First-principles data

harmonic transition-state theory on optB88-vdW//rev-vdW-DF2 gives Ti(NH2)I2* + H* → Ti(NH2)I* + HI* on TiN(100) (N/Ti termination) (remark: the same calculation in rev-vdW-DF2 missed its lab check on barriers; only an estimate, as no saddle converged) a log10 of the forward rate constant in s⁻¹ at 200 °C, per site at unit coverages of -6.3, a log10 of the forward rate constant in s⁻¹ at 300 °C, per site at unit coverages of -2.8, a log10 of the forward rate constant in s⁻¹ at 400 °C, per site at unit coverages of -0.5 and a log10 of the reverse rate coefficient in s⁻¹ per surface site at 300 °C, for unit coverages of the reacting species of 12.9.
r²SCAN gives the Co atom at the Cu/Ta2N coincidence interface with Cu(111) parallel to Ta-terminated trigonal Ta2N(0001) (0.72 nm² of interface per solute atom, surface cell ratio 13:9, relative rotation 13.9°, residual Ta2N strain -1.2% / -1.2%) (remark: this method missed its lab check; an idealized interface, with no sites tried inside the Ta2N; the conductor would break within itself first) a solute-induced change in the work of separation per solute atom in the Rice-Wang model, solute on the Cu side after fracture (negative = embrittling) of 0.29 eV and a solute-induced change in work of separation, with the solute on the Cu side after fracture of 0.06 J m-2.
r²SCAN+rVV10 predicts that CoCp(CO)2 adsorbed on Si0.5Ge0.5(100)-(2×1), with one H on each dimer atom (coverage 0.82 × 10¹⁴ cm⁻², molecular state) (remark: not checked against measurements; one random arrangement of the alloy) has an adsorption energy, defined as E(adsorbate/surface) − E(surface) − E(free adsorbate) of -0.44 eV.
harmonic transition-state theory on r²SCAN+rVV10//rev-vdW-DF2 gives the transfer of one C2H5 group from adsorbed Al(Me-amd)(C2H5)2 to the Al/Ni-terminated NiAl(110) surface to leave adsorbed Al(Me-amd)(C2H5) (Me-amd: N,N'-dimethylacetamidinate) (remark: the same calculation in rev-vdW-DF2 missed its lab check on barriers) a log10(k1/s⁻¹), forward step, T = 200 °C of 11.2, a log10(k1/s⁻¹), forward step, T = 300 °C of 11.6, a log10(k1/s⁻¹), forward step, T = 400 °C of 11.9, a log10 of the reverse rate coefficient in s⁻¹ per surface site at 300 °C, for unit coverages of the reacting species of 9.6 and a log10 of the fraction of gas-phase collisions with the surface that lead to reaction at 300 °C of 0.0.
binary-encounter-Bethe (BEB) theory on Hartree-Fock orbitals with an ωB97M-V threshold gives gaseous MoOF (name: fluorooxomolybdenum) (remark: not checked against measurements; Hartree-Fock's electronic state may differ from DFT's) a total electron ionization cross section at 70 eV of 6.30 Å², a total electron ionization cross section at 100 eV of 6.47 Å², a total electron ionization cross section at 200 eV of 5.62 Å², a total electron ionization cross section at 500 eV of 3.56 Å² and a total electron ionization cross section at 1000 eV of 2.23 Å².
rev-vdW-DF2 predicts that the CH3C(C)CH2 adsorbate on Ir(111) has a shortest adsorbate-to-substrate C–Ir bond distance of 1.99 Å, a longest C–C bond in the adsorbed species of 1.51 Å and a C–H bond length in the adsorbate of 1.10 Å.
harmonic transition-state theory on RPBE//rev-vdW-DF2 predicts that the reaction Ru(cymene)(tmm)* → Ru(cymene)* + tmm* on Ru(0001) (cymene: p-cymene, tmm: trimethylenemethane) (remark: the path may rise further; only an estimate, as no saddle converged; the reactant is unbound in this method, so this means little) has a log10(k1/s⁻¹), forward step, T = 200 °C of 3.0, a log10(k1/s⁻¹), forward step, T = 300 °C of 4.8 and a log10(k1/s⁻¹), forward step, T = 400 °C of 6.0.
B2GP-PLYP-D3(BJ)//ωB97X-D3(BJ) gives the gas-phase dissociative ionization e⁻ + MoCpH2 → MoH2 + Cp⁺ + 2 e⁻ (remark: not checked against measurements) a reaction threshold energy from thermochemistry at 0 K of 11.83 eV.
r²SCAN+rVV10 gives one H2O molecule in hydrogenated amorphous silicon nitride (SiN:H) with 20% H (modelled as Si44N62H26) (at one cell's bottleneck, centred 0.76 Å from the nearest atom of the undisturbed glass, closest contact H to H 1.76 Å, at the transition state) (remark: the glass is a bond-switching model; for the intact gas, which may also react with the glass; the gas reacts beyond the saddle) a harmonic wavenumber ν̃ of the 7th highest guest mode in a rigid glass matrix of 380 cm^-1 and a harmonic wavenumber ν̃ of the 8th highest guest mode in a rigid glass matrix of 290 cm^-1.
r²SCAN+rVV10 gives the reaction Si-O + NH3 → Si-NH2 + H-O of one molecule with one Si-O bond in a-MgSiO3 (one bond chosen as representative, 1.63 Å long, coordination 4 O at the attacked Si and 2 Si at the leaving O, angle at that O 125°) (remark: a learned potential made the glass; other bonds change too; rough, as the saddle's unstable mode wasn't resolved) a zero-point correction to ETS, with the free gas and the empty glass as reference of 0.04 eV.
scalar-relativistic MP2 predicts that an isolated neutral Ge–Ta atom pair (lowest potential curve found, separated-atom asymptote set to zero) (remark: not checked against measurements; lacks spin-orbit coupling, which matters here) has an interaction energy ΔE_int at 1.6 Å of 9.686 eV, an interaction energy ΔE_int at 1.8 Å of 1.449 eV, an interaction energy ΔE_int at 2 Å of -1.873 eV and an interaction energy ΔE_int at 2.2 Å of -2.997 eV.
harmonic transition-state theory on optB88-vdW//rev-vdW-DF2 gives the reaction ScCp2Cl* + Al* → ScCp2* + AlCl* on Al/Sc-terminated Al3Sc(111) (remark: the same calculation in rev-vdW-DF2 missed its lab check on barriers) a log10 of the forward rate constant in s⁻¹ at 200 °C, per site at unit coverages of 8.1, a log10 of the forward rate constant in s⁻¹ at 300 °C, per site at unit coverages of 8.9, a log10 of the forward rate constant in s⁻¹ at 400 °C, per site at unit coverages of 9.5 and a log10 of the reverse rate coefficient in s⁻¹ per surface site at 300 °C, for unit coverages of the reacting species of 10.2.
RPBE on rescaled r²SCAN geometries predicts that interstitial F in Ni2Si in Pnma (P_F2 = 1 bar, solid solution only, compounds not considered) (remark: not checked against measurements) has a log₁₀ ceq (dissolved F atoms per host atom, T = 100 °C) of -21.9, a log₁₀ ceq (dissolved F atoms per host atom, T = 400 °C) of -14.1 and a log₁₀ ceq (dissolved F atoms per host atom, T = 800 °C) of -10.4.
LAK ΔSCF on r²SCAN geometries gives an O atom (bonded to 2 Zr at 2.10 to 2.33 Å and 2 Hf at 2.15 to 2.20 Å; 4.1 Å into the orthorhombic Hf0.5Zr0.5O2 from the electrode's outer plane that the polarization points towards) in a stack of W(001)/o-Hf0.5Zr0.5O2/W(001) heterostructure with excess O at an areal density of 6.0 nm⁻² (remark: atoms' shifts narrowly missed their lab check; one small model of the interface; the stack has a lower, rebuilt form; the shift's zero is unsure by a few tenths of an eV) an O 1s CLS (ref. mean BE in o-Hf0.5Zr0.5O2, 3–5.5 Å away from the metal) of 0.34 eV.
PBEsol on HSE06 geometries predicts that a substitutional Rh impurity in diamond cubic Si (charge 0, spin 1/2, about C3v symmetry, nucleus: Si with 4 Si at 2.35 to 2.36 Å, 6.06 Å from the atom with the most spin, mean of 3 alike) (remark: sensitive to the k-mesh; the isotropic part lacks core polarization) has an isotropic ²⁹Si hyperfine parameter A_iso of -30.7 MHz and an anisotropic part b of the silicon-29 hyperfine interaction (where A∥ = a + 2b) of -4.14 MHz.
r²SCAN + T-matrix and Boltzmann transport gives a Te-for-Sb substitution in zinc-blende GaSb (charge state +1, free-carrier scattering neglected, defect concentration 1 × 10²⁰ cm⁻³) (remark: this method missed its lab check on dopants that give free carriers; the defect's scattering is probably a little low) an average phonon-defect scattering rate at 0.5 THz of 0.0065 ns⁻¹, an average phonon-defect scattering rate at 1 THz of 0.20 ns⁻¹, an average phonon-defect scattering rate at 1.5 THz of 3.8 ns⁻¹, an average phonon-defect scattering rate at 2 THz of 6.4 ns⁻¹ and an average phonon-defect scattering rate at 3 THz of 3.5 ns⁻¹.
r²SCAN + Boltzmann transport predicts that L12 Al3Li(111) with 16.2 O atoms per nm², deposited at random and annealed (averaged over 2 configurations, surface cell area 111 Å²) (remark: this method missed its lab check on pure metals) has a surface diffuseness 1 − p (0 = fully specular) of 0.897 and a thickness-normalized surface resistivity contribution, Δρ·t per surface, thick film of 12.98 μΩ cm nm.
scalar-relativistic LDA predicts that an isolated neutral Co–Xe atom pair (energies in the center-of-mass system, collision at zero impact parameter, lowest state found) (remark: not checked against measurements) has a minimum interatomic separation R_min in a collision at 1000 eV of 0.625 Å and a minimum interatomic separation R_min in a collision at 3000 eV of 0.4502 Å.
transition-state theory on HSE06-D3(BJ)//r²SCAN+rVV10 with a ωB97M-V cluster correction gives the reaction C2H2(g) → C2H2* (addition to dangling bonds; one C atom bonds to each site) at the two atoms of one dimer (bare Ge and bare Ge) on otherwise H-passivated Ge(001)-2×1 surface (2.56 nm² simulation cell) (remark: r2SCAN+rVV10 missed its lab check on barriers) a lg(r/s⁻¹) per free surface site, gas → TS, 1 Torr, 300 °C of 3.0, a lg(r/s⁻¹) per free surface site, gas → TS, 1 Torr, 400 °C of 3.0, a lg(r/s⁻¹) per free surface site, gas → TS, 1 Torr, 500 °C of 3.0, a base-10 logarithm of the rate constant (s⁻¹) at 300 °C, with the adsorbed state as the initial state of 7.9, a base-10 logarithm of the rate constant (s⁻¹) at 400 °C, with the adsorbed state as the initial state of 8.5 and a base-10 logarithm of the rate constant (s⁻¹) at 500 °C, with the adsorbed state as the initial state of 8.9.
harmonic transition-state theory on r²SCAN+rVV10//rev-vdW-DF2 predicts that the surface dissociation step Hf(NH)Br2* + * → Hf(NH)Br* + Br* on Hf/N-terminated HfN(100) (remark: the same calculation in rev-vdW-DF2 missed its lab check on barriers; the program warned about an electronic state) has a log10(k1/s⁻¹), forward step, T = 200 °C of 8.7, a log10(k1/s⁻¹), forward step, T = 300 °C of 9.4, a log10(k1/s⁻¹), forward step, T = 400 °C of 9.8 and a log10 of the reverse rate coefficient in s⁻¹ per surface site at 300 °C, for unit coverages of the reacting species of 7.6.
HSE predicts that a F-for-O substitution in cubic Sc2O3 (minimum-energy configuration at every charge state) (remark: not checked against measurements) has a transition level ε(+/0) measured from the VBM of 5.29 eV, a ∂(ε(+1/0) − E_VBM)/∂P of 16 meV/GPa and a d(EC − ET)/dp, +1/0 level of -8 meV/GPa.
CCSD(T)//ωB97X-D3(BJ) predicts that the electron-induced heterolytic cleavage CH2I2 → CH2I⁺ + I⁻ in the gas phase (remark: not checked against measurements) has a reaction threshold energy from thermochemistry at 0 K of 7.42 eV.
r²SCAN gives the 14 O atoms (those within 4 Å of the defect) at interstitial H (charge -1; as H on metal; nearest metals Zn at 1.8 Å, Zn at 2.0 Å, Ga at 2.0 Å, Ga at 2.8 Å and Zn at 3.1 Å) in non-crystalline InGaZnO4 formed by cooling at 3 kelvin per picosecond (remark: not checked against measurements; a learned potential made the glass; usually not the lowest form at this charge; without the cell's charged background, about 0.2 eV higher per unit of positive charge) a site-averaged initial-state O 1s CLBE shift relative to the same sites without the defect of -0.17 eV.
r²SCAN predicts that wurtzite AlN doped with 50% Sc on the cation sites ((0001) film, biaxial strain ε = +2%, one quasi-random cation arrangement in an Al24Sc24N48 cell) (remark: the same calculation in r2SCAN+rVV10 missed its lab check) has a k_t² of 48.1 %.
PBE0-D3(BJ)/SMD//B3LYP-D4 gives HF-induced Si–C bond scission in SiF3–CH3 (low-k OSG cluster model) in water (no further explicit waters, etchant at 1 mol/L, direct path with no adduct) (remark: this method missed its lab check) a Gibbs free energy of association of the separated reactants into the reactant complex at 25 °C of 20.2 kJ mol⁻¹, a Gibbs energy of the transition state relative to the separated reactants (Si-F forms, Si-C breaks and H transfer, 25 °C) of 163.3 kJ/mol and a ΔGPC relative to isolated reactants (T = 25 °C) of -65.6 kJ mol⁻¹.
transition-state theory on rev-vdW-DF2//r²SCAN+rVV10 (no better than guessing on published processes) predicts that the initial uptake of bis(cyclopentadienyl)dihydridomolybdenum with no inhibitor on bare Pt(111) vs. a-SiO2 (4.1 OH/nm²) (precursor supplied at 10 Pa) (remark: this method missed its lab check on sticking probabilities; first steps on ideal surfaces, not a film's selectivity; one patch of a glass that a learned potential made; the slab has a lower form; this approach missed its lab check on selectivity; uptake on Pt(111) may be too high; uptake on SiO2 may be too high) has a log10 of the uptake rate ratio of Pt(111) to SiO2 at 350 °C of 6.5.
optB88-vdW on rev-vdW-DF2 geometries gives an ordered monolayer of the thiol C7H8S (R-SH → RS* + ½ H2, R = benzyl) on pristine W(110) (3.54 molecules/nm², 1 per cell) (remark: not checked against measurements; noisy by about 0.05 eV) a bare-substrate work function of 5.06 eV.
r²SCAN predicts that a complex of interstitial H and interstitial H in sinoite (Si2N2O) (charge state 0, Cs symmetry) has a H–H bond length at the defect of 0.735 Å and a net μ_spin of 0 μB.
CCSD(T)//ωB97X-D3(BJ) predicts that the gas-phase dissociative electron attachment e⁻ + TiOI2 → TiOI + I⁻ (remark: not checked against measurements; some of this molecule's thresholds have a large triples correction) has a reaction threshold energy from thermochemistry at 0 K of 0.23 eV.
r²SCAN gives a complex of a Sr-for-Hf substitution and a C-for-O substitution in ordered Hf0.5Zr0.5O2 in Pc (polar orthorhombic phase, Hf and Zr in alternate (001) planes, charge +4, at a 3-fold site of O, C1 symmetry, atom: the defect's C, with 3 O, 1 Sr, 1 Hf and 1 Zr as neighbours) (remark: the structure changed as it relaxed) a largest principal self-force constant with all other atoms frozen of 79.1 eV/Å², an on-site force constant along the intermediate principal axis (all other atoms fixed) of 68.9 eV/Å² and a smallest eigenvalue of the on-site force-constant matrix with all other atoms held fixed of 26.1 eV/Å².
transition-state theory on r²SCAN+rVV10 (no better than guessing on published processes) gives the initial uptake of MoCl5 after the inhibitor butanoic acid (100 Pa; a layer with a one-molecule gap in each cell wherever it stays) on bare Mo(110) vs. a-SiO2 (4.1 OH/nm²) (precursor supplied at 10 Pa) (remark: this method missed its lab check on sticking probabilities; first steps on ideal surfaces, not a film's selectivity; one patch of a glass that a learned potential made; the slab has a lower form; this approach missed its lab check on selectivity; uptake on SiO2 is rough) a log10 of the uptake rate ratio of Mo(110) to SiO2 at 250 °C of 2.8.
transition-state theory on HSE06-D3(BJ)//r²SCAN+rVV10 predicts that the reaction AsH3(g) → AsH2* + H* (dissociative adsorption) at the two atoms of one dimer (bare Si and bare Si) on clean silicon (001) 2×1 surface with one arsenic atom in the nearest like top-layer site not bonded to the site (2.36 nm² simulation cell) (remark: r2SCAN+rVV10 missed its lab check on barriers; a lower path may exist) has a lg(r/s⁻¹) per free surface site, gas → TS, 1 Torr, 1000 °C of 4.4.